Q: What does r²SCAN give for vacancy-mediated migration of La in copper dialuminide in I4/mcm (substitutional on the Al site, paired with V_Al)?
A: The magnetic moment of La at the transition state is 0 μ_B, the relaxation volume at the saddle point is 17.7 Å^3, the minimum La-Cu distance at the transition state is 2.93 Å and the minimum La-Al distance at the transition state is 2.97 Å.

Q: What does r²SCAN give for La migration by the vacancy mechanism in Ta2C in P-3m1 (on Ta's site, paired with a vacancy of Ta)?
A: The magnetic moment of La at the transition state is 0 μ_B, the relaxation volume at the saddle point is 7.6 Å^3, the minimum La-C distance at the transition state is 2.47 Å and the minimum La-Ta distance at the transition state is 2.85 Å.